| compound | system | theory | remark | transition level above valence band of 4H-SiC (+1/0) [eV] |
|---|---|---|---|---|
| a C dangling bond (backed by three Si, a C adatom over a second-layer C) with added NH2 near the interface of SiO2 on the polar faces of 4H-SiC | 0.4 Å into the amorphous SiO2 from interface 1, the Si face, (0001), of 4H-SiC against SiO2 | TASK | one site in one model; a lower structure may be missing; the passivant also bonds to other atoms; the defect moves or rebonds away from this site; its depth differs with its charge; the same calculation in HSE06 missed its lab check | 1.37 |